{"compound": "OH-covered a-SiO2 with 4.1 OH sites per nm²", "system": "reaction O-H* + O-InEt2* → (O)2InEt* + C2H6 (later ligand exchange; following O-H* + InEt3 → O-InEt2* + C2H6; the grafted In is bonded to one O and one OH of the surface), in-plane supercell area of 1.45 nm²", "method": "HSE06-D3(BJ)//r2SCAN+rVV10 with a ωB97M-V cluster correction", "remark": "not checked against measurements; one patch of a glass that a learned potential made", "reaction energy ΔE with the products at infinite separation [eV]": 0.06, "reaction energy excluding product desorption [eV]": -0.22, "ΔE for desorption of the volatile product [eV]": 0.29}
{"compound": "m-HfO2", "system": "La-N pair (La_Hf–N_O), charge -1, spin 1/2, on the O site with 4 Hf at a mean 2.20 Å, about C1 symmetry, nucleus: Hf with 6 O at 2.05 to 2.24 Å and 1 N at 2.24 Å, 2.24 Å from the atom with the most spin", "method": "DFT-HSE06", "remark": "this charge is never the stable one; the isotropic part lacks core polarization", "¹⁷⁷Hf Fermi contact hyperfine interaction [MHz]": -17.9, "dipolar ¹⁷⁷Hf hyperfine coupling constant T (A∥ = a_iso + 2T) [MHz]": -0.93}